Formula, Symmetry, Theory, Lattice parameter a [Å], c [Å]
RuPt4, I4/mmm, DFT-PBE, 2.765, 19.86
In2GaSb3, P3m1, DFT-r2SCAN, 4.537, 11.15
Y2CdP2Br2, R3m, DFT-r2SCAN, 8.246, 20.99
InGaP2, P3m1, DFT-PBE, 4.056, 19.94